N12 predicts that Sn2CdPbSe4 (Pmmm) (under +1.12% shear between [100] and [010]) has a strain energy Es of 0.122 meV/atom and a shearing stress of 0.145 GPa.